Calculated properties

NiLuGe₃ (Cmmm, No. 65), at the r2SCAN equilibrium geometry, lattice constants ordered c < a < b by HSE06 + Boltzmann transport with a constant relaxation time (remark: the same calculation in r2SCAN missed its lab check on Hall coefficients for a constant mean free path; a component's sign depends on the scattering that is assumed; so anisotropic that a polycrystal's value can lie far from the mean) -> 295 K ordinary Hall coeff. (low field, B along a, − for electrons, + for holes) 1.68 ×10⁻¹⁰ m³/C, ordinary RH at 295 K (H ∥ b, low-field limit, negative if electron-like) 2.40 ×10⁻¹⁰ m³/C, normal Hall coefficient at 295 K in a weak magnetic field parallel to c (negative for n-type conduction) 1.13 ×10⁻¹⁰ m³/C, ordinary Hall effect (OHE) coefficient averaged over orientations at 295 K (weak field, negative for electrons) 1.74 ×10⁻¹⁰ m³/C
gaseous AlI3⁺, doublet, cation of: aluminium triiodide by ωB97X-D3(BJ) -> ZPE correction 0.081 eV
TiO₂ (anatase, 16 f.u.) with Mg on 1 of the Ti sites and 2 H in interstitial positions, relaxed to zero stress, lowest-energy configuration sampled, SG P1, axes as in ideal anatase, a ≤ b by r2SCAN+rVV10 (remark: this method missed its lab check) -> soft-mode frequency ωs in the a direction 261 cm⁻¹, soft-mode frequency along the b axis 260 cm⁻¹, frequency of the c-polarised soft phonon 334 cm⁻¹, soft-mode fraction of the ionic dielectric constant along a 0.30, relative contribution of the soft mode to the lattice dielectric constant along b 0.24, c-axis soft-mode contribution normalized to the c-axis ionic dielectric constant 0.57
gas-phase reaction SiH3OH → SiH2O + H2 by RPBE//PBE0-D3(BJ) (remark: the same calculation in ωB97M-V missed its lab check on main-group barriers) -> activation enthalpy at 298 K (one step) 240.0 kJ mol⁻¹
α-germanium telluride, Bᵢ center by DD-RSH-CAM (remark: this charge state isn't settled) -> minimum B–Ge interatomic distance in charge state +3 2.06 Å, minimum B–Te interatomic distance in charge state 0 2.12 Å, minimum B–Ge interatomic distance in charge state -2 2.10 Å, minimum B–Ge interatomic distance in charge state -3 2.08 Å
the aqueous equilibrium [CrO2F(OH)] + HF ⇌ [CrO2F2] + H2O by ωB97M-V/C-PCM//B3LYP-D4 with no outer waters (remark: not checked against measurements, and ωB97M-V/SMD's mean absolute error on binding constants is 8.1 log units) -> log K at 25 °C -2.5
TiSi₂ (titanium disilicide) (Fddd, No. 70), freestanding 1.32-nm-diameter nanowire oriented along the [010] direction, a < b < c setting, 81 atoms per wire unit cell, composition Ti₂₇Si₅₄ by RPBE on rescaled r2SCAN geometries (remark: partly reconstructed from the ideal cut) -> density of states at the Fermi level 0.487 states/(eV atom)
InP (indium phosphide), nearest-neighbor V_In–V_P pair, charge +1, spin 1/2, about Cs symmetry, nucleus: P with 3 In at 2.51 to 2.53 Å, 3.98 Å from the atom with the most spin, mean of 2 alike by PBEsol on HSE06 geometries -> net spin within the atom's Voronoi cell 0.040 electrons
alpha-quartz SiO2 (P3221), As on Si's site, charge 0, spin 1/2, about C2 symmetry, nucleus: As with 4 O at 1.74 to 1.82 Å, part of the defect and with the most spin by HSE06 hybrid DFT (remark: this charge is never the stable one; the isotropic part lacks core polarization; in a test radical the isotropic part was over 25% off the all-electron value) -> isotropic hyperfine coupling to arsenic-75 4088 MHz, b(⁷⁵As) (anisotropic hf term, A∥ = a + 2b) 86.7 MHz
[GaF(H₂O)₅]2+ = [GaF(OH)(H₂O)₄]+ + H+ (aqueous) by LC-ωPBE-D3(BJ)/SMD//B3LYP-D4 with no outer waters and a literature proton hydration energy (remark: the same calculation in ωB97M-V/SMD missed its lab check; the method's mean absolute error on like measurements is 4.1 log units) -> pKa (25 °C) -0.1
interstitial C at the asymmetric 52.2° grain boundary (3 -4 0)/(2 -11 10) (Σ75) in CsCl-type RuAl, site ranked 89 of 125 from the most stable by a learned potential, 0.75 solute atoms per nm² by r2SCAN + Landauer transport (remark: this method missed its lab check on pure metals' clean boundaries) -> change in specific resistance relative to the clean grain boundary 0.127 fΩ m², ASR (area-specific resistance) 1.47 fΩ m², ⟨R⟩ for electrons impinging from the (3 4̄ 0) grain 66.6 %, ⟨R⟩ for electrons impinging from the (2 1̄1 10) grain 66.7 %, G/A (Landauer) 0.4541 ×10¹⁵ S/m²
amorphous TiO₂ with 4.1 OH/nm², reaction C4H12NOSi* + H* → C4H13NOSi at a full inhibitor layer of bis(dimethylamino)dimethylsilane (bound by SiMe2(NMe2)2 + H* → SiC4H12N* + C2H7N; 2.0 per nm²), supercell area of 1.46 nm² by transition-state theory on rev-vdW-DF2//r2SCAN+rVV10 (remark: r2SCAN+rVV10 missed its lab check on layers' densities and losses; a higher saddle may lie on the way; one patch of a glass that a learned potential made) -> Arrhenius activation energy for the forward reaction (250 °C) 0.74 eV, log10 of the forward rate coefficient in s⁻¹ at 250 °C 4.9, log10 kr (reverse reaction, kr in s⁻¹) at 250 °C 6.2
H at an interstitial site in amorphous In-Ga oxide (In:Ga = 1:1 at. ratio), hydroxyl O bridging two In at 2.16 and 2.35 Å and one Ga at 2.16 Å, 2.12 Å between H and the next-closest O, defect in the +1 state by r2SCAN meta-GGA (remark: a learned potential made the glass; this method's wavenumbers just missed their lab check) -> O-H stretching vibration wavenumber without anharmonic correction 3506 cm⁻¹, interatomic distance of the O–H bond 0.979 Å, QB(H) 0.61 e
gaseous GeMe2F2⁺, doublet, cation of: difluorodimethylgermane by ωB97X-D3(BJ) -> stockholder (Hirshfeld) charge on Ge 0.74 e, least positive partial charge on a single methyl ligand from Hirshfeld population analysis 0.20 e, most positive methyl ligand charge (Hirshfeld) 0.37 e, Hirshfeld partial charge on each fluorine atom -0.15 e, unpaired spin population on germanium from Hirshfeld analysis 0.17, lowest Hirshfeld spin population among the CH3 ligands 0.12
Ta at the coincidence interface of Cu(111) with Ru(0001), one solute atom per 0.72 nm², matched at 13:12 surface cells, rotated by 16.1°, Ru strained by -2.7% and -2.7% by r2SCAN meta-GGA (remark: this method missed its lab check; an idealized interface, with no sites tried inside the Ru; the conductor would break within itself first) -> Rice-Wang change in work of separation per solute atom, solute on the Ru fracture surface (negative if embrittling) 0.71 eV, work of separation with solute minus that without, per area (solute on the Ru side of the fracture) 0.16 J m-2
clean W(110), reaction HfCl4 → HfCl3* + Cl* at a full inhibitor layer of tris(dimethylamino)(methyl)silane (bound by SiMe(NMe2)3 → SiC5H15N2* + C2H6N*; 1.3 per nm²), less one molecule per cell,, supercell area of 1.48 nm² by r2SCAN+rVV10 -> length of the reacting Hf–Cl bond in the transition-state structure 3.04 Å, length of the reacting Hf–W bond in the transition-state structure 3.10 Å, length of the reacting Cl–W bond in the transition-state structure 2.47 Å
5-layer stack of MoS2 in AbA BcB CaC AcA CaC stacking, stacking listed bottom to top, anions in uppercase by r2SCAN+rVV10 (remark: not checked against measurements) -> CBM at K vs. vacuum (top surface) -4.495 eV, fraction of the CBM probability density in layer 1 from the bottom 100 %, fraction of the CBM probability density in layer 2 from the bottom 0.00 %, fraction of the CBM probability density in layer 3 from the bottom 0.00 %, fraction of the CBM probability density in layer 4 from the bottom 0.00 %, fraction of the CBM probability density in layer 5 from the bottom 0.00 %
beta-silicon nitride, Ti_Si center, direction-averaged, at a neutral defect density of 1e20 cm^-3 by HSE06 (partly with r2SCAN force constants) + T-matrix and Boltzmann transport (remark: the same calculation in r2SCAN missed its lab check; this method makes the pure crystal's conductivity far too high) -> increase in thermal resistivity at room temperature 4.4 m K/kW
Cl-covered cubic TaN(100) at a coverage of 10.4 Cl atoms/nm², starting from the clean surface, cell area 0.77 nm² by RPBE//r2SCAN+rVV10 (remark: a rebuilt layer, which a real surface needn't reach; r2SCAN+rVV10's magnetism here may be an artefact; the slab may be too thin; the starting surface has a lower form) -> surface work function 4.96 eV, work function change relative to the unmodified surface 2.02 eV
free-standing ZrO₂ slab (parent phase: monoclinic P21/c, orientation: (100), cation layers: 6), peroxo groups on both surfaces from 1 additional O per 28 Å² on each by r2SCAN+rVV10 (remark: the same calculation in HSE06 missed its lab check; the k-mesh can miss a band edge) -> mean bulk-based ionization potential (IP) of the top and bottom surfaces 7.88 eV
gaseous cyclo[CH(CH2CH3)CH2CH2CH2CH2CH2], 10 Pa in 100 Pa of N2 by unimolecular rate theory on CCSD(T)//PBE0-D3(BJ) (remark: the same calculation in ωB97M-V missed its lab check on main-group rates; faster routes may be missing) -> decadic logarithm of the maximum total rate coefficient for single-step unimolecular decomposition in s⁻¹ at 100 °C -30.5, decadic logarithm of the maximum total rate coefficient for single-step unimolecular decomposition in s⁻¹ at 200 °C -19.7, decadic logarithm of the maximum total rate coefficient for single-step unimolecular decomposition in s⁻¹ at 300 °C -12.6, decadic logarithm of the maximum total rate coefficient for single-step unimolecular decomposition in s⁻¹ at 400 °C -7.7, temperature giving an upper bound of 0.01 s⁻¹ on the total first-order rate constant for one-step unimolecular decomposition 570 °C
gaseous LaCl2(OtBu) by PBE0-D3(BJ) -> dipole moment 4.86 D, HOMO eigenvalue -8.07 eV, calculated ΔE_HOMO-LUMO 6.10 eV, ZPVE 332.4 kJ mol⁻¹, standard molar entropy S°_m(298 K) 476 J/(mol K), strongest IR band position (harmonic) 1016 cm⁻¹
ligand-exchange pathway from SiH₂Cl₂ + Al(CH₃)₃ to SiH₂ClCH₃ + Al(CH₃)₂Cl in the gas phase by CCSD(T)//ωB97X-D3(BJ) (remark: not checked against measurements) -> molar reaction enthalpy ΔrH at T = 298 K -87.6 kJ mol⁻¹
gaseous CF3⁻, singlet, anion of: trifluoromethyl radical by ωB97X-D3(BJ) -> harmonic frequency 1 of 6 (lowest to highest) 454 cm⁻¹, harmonic frequency 2 of 6 (lowest to highest) 455 cm⁻¹, harmonic frequency 3 of 6 (lowest to highest) 621 cm⁻¹, harmonic frequency 4 of 6 (lowest to highest) 790 cm⁻¹, harmonic frequency 5 of 6 (lowest to highest) 791 cm⁻¹, harmonic frequency 6 of 6 (lowest to highest) 990 cm⁻¹
α-alumina (R3̄c, No. 167), nearest-neighbor Ge_Al–V_Al pair, charge 0, spin 1, about C1 symmetry, nucleus: Ge with 6 O at 1.84 to 1.95 Å, part of the defect, 3.81 Å from the atom with the most spin by PBEsol on HSE06 geometries (remark: the ground state is unsure) -> e²qQ/h of ⁷³Ge -6.80 MHz, net spin within the atom's Voronoi cell 0.000 electrons
amorphous 1:3:2 indium-gallium-zinc oxide, Zn atom (bonded to 4 O at 1.90 to 2.10 Å), defect-free, melt-quenched sample 3 by r2SCAN meta-GGA (remark: such values missed their lab check; a learned potential made the glass) -> C_Q(⁶⁷Zn) 14.5 MHz, EFG asymmetry parameter η 0.82
reaction TaCl₅* + Si* → TaCl₄* + SiCl* on Si-terminated TaSi₂(101̄2) by r2SCAN+rVV10//rev-vdW-DF2 (remark: this method puts whole depositions too far uphill) -> energy of reaction with all species adsorbed separately -0.39 eV
Si2N2O (Cmc21), F on O's site next to a vacancy of O, charge +1, atom: N with 3 Si at 1.68 to 1.75 Å, 2.7 Å from the defect by HSE06 ΔSCF on r2SCAN geometries (remark: such values missed their lab check) -> N 1s core-level binding energy shift from the defect-free crystal 1.01 eV
AlMe2Cl adsorbed on Ir(111), with a quarter layer of O in fcc hollows (2×2), not dissociated, surface concentration 0.98E14 cm-2 by r2SCAN+rVV10 (remark: not checked against measurements; counts from the monomer, though the vapour can be largely dimers; at best metastable, as a reacted form is lower in r2SCAN+rVV10) -> adsorption energy, defined as E(adsorbate/surface) − E(surface) − E(free adsorbate) -2.19 eV
the gas-phase oxidative addition Ir(C2H4)Cp + Si2H6 → Ir(C2H4)(SiH3)2Cp by PW6B95-D3(BJ)//ωB97X-D3(BJ) (remark: the same calculation in ωB97M-V missed its lab check on transition metals' reaction enthalpies) -> molar reaction enthalpy ΔrH at T = 298 K -280.1 kJ mol⁻¹
clean (100) surface of TiN, 1-hexene adsorbed, supercell area of 1.16 nm² by optB88-vdW//r2SCAN+rVV10 (remark: not checked against measurements; crowded by its periodic images) -> energy change on adsorption of the intact molecule (negative if bound) -0.86 eV
dissociative attachment process e + TiCl(OH) → Cl + Ti(OH)⁻ in the gas phase by ωB97M-V//ωB97X-D3(BJ) (remark: not checked against measurements) -> thermochemical threshold Eth(0 K) 4.40 eV